Calculated properties

Crystal; Symmetry; Functional; Net magnetic moment [μB/atom]
CaRuPb2O6; P21/c; DFT-r2SCAN; 0.20